{"compound": "Sr2GaNbO6", "space_group": "No. 87", "system": "for T = 300 K", "method": "r2SCAN", "median free path (heat carriers) [nm]": 2.1, "median speed (heat carriers) [km/s]": 2.8, "median lifetime (heat carriers) [ps]": 0.75}
{"compound": "Ba4BiSbO", "space_group": "I4mm", "method": "r²SCAN + spin-orbit coupling", "remark": "The undoped crystal's own electrons and holes change the coefficient by 10 μV/K or more up to 10¹⁹ per cm³ at 900 K, and the second set's often at heavier doping and lower temperature too. Those values hang on the gap, and on giving electrons and holes the same relaxation time. r2SCAN usually makes a gap too narrow. HSE06 gives these bands a gap of 0.70 eV", "undoped Seebeck coefficient (300 K) [μV/K]": -6}
{"compound": "Co3Ir", "space_group": "No. 194", "method": "r²SCAN + spin-orbit coupling", "orbital moments (spins along c, Ir) [μB]": 0.122, "orbital moments (spins along a, Co) [μB]": 0.109, "orbital moments (spins along a, Ir) [μB]": 0.115}
{"compound": "Rb2LiHgBr5", "space_group": "No. 36", "method": "r²SCAN+rVV10", "field gradient's asymmetry (Li)": 0.88, "field gradient Vzz (Hg) [×10²¹ V/m²]": -19.5, "field gradient's asymmetry (Hg)": 0.48}
{"compound": "Sc2Fe3Ga", "space_group": "R-3m", "method": "r²SCAN + spin-orbit coupling", "orbital moments (spins along c, Fe) [μB]": 0.052, "orbital moments (spins along a, Fe) [μB]": 0.044}
{"compound": "Sc2IrPdAl4", "space_group": "Amm2", "system": "193Ir Mössbauer spectrum", "method": "r2SCAN", "quadrupole splitting (Ir) [mm/s]": -1.40, "field gradient Vzz (Ir) [×10²¹ V/m²]": -8.20, "field gradient's asymmetry (Ir)": 0.80}
{"compound": "HfFeIr", "space_group": "No. 74", "method": "r2SCAN", "field gradient Vzz (Hf) [×10²¹ V/m²]": -1.35, "field gradient's asymmetry (Hf)": 0.01, "quadrupole coupling size (Hf) [MHz]": 110, "highest NQR line (Hf) [MHz]": 23.6, "field gradient's asymmetry (Fe)": 0.13}
{"compound": "ordered ZnSe0.5S0.5", "space_group": "No. 156", "system": "point defect Gd_Zn, Wyck. 1a, frac. coords. 0 0 0, most defect-favoring growth limit", "method": "r²SCAN with HSE06 band edges", "formation energy with Fermi level in mid gap [eV]": 0.88}
{"compound": "BaAg2SiSe2S2", "space_group": "No. 5", "method": "r²SCAN+rVV10", "rms displacement at 298 K (S, a) [Å]": 0.099, "rms displacement at 298 K (S, b) [Å]": 0.121, "rms displacement at 298 K (S, c) [Å]": 0.108}
{"compound": "Cr4O3F9", "space_group": "P1", "method": "r²SCAN+U shifted to the HSE06 gap", "refractive index at 589 nm": 1.92}
{"compound": "Co(CO3)(O2)", "space_group": "No. 1", "method": "HSE06", "calculated band gap [eV]": 3.09}
{"compound": "Rh2AsO6", "space_group": "No. 58", "method": "HSE06", "calculated band gap [eV]": 0.30}